First-principles data

LDA gives tetragonal NbCo2Al (P4/mmm) a density of states within about 0.4 eV of the Fermi level of 0.806 states/eV per atom.

AM05 gives tetragonal Hf4N3 (I4/mmm) a density of states within about 0.4 eV of the Fermi level of 0.444 states/eV per atom.

WC gives monoclinic IrNi2Cu2Al5 (Cm) a density of states within about 0.4 eV of the Fermi level of 0.354 states/eV per atom.

LDA predicts that tetragonal Ti2Ag (I4/mmm) has a density of states within about 0.4 eV of the Fermi level of 0.783 states/eV per atom.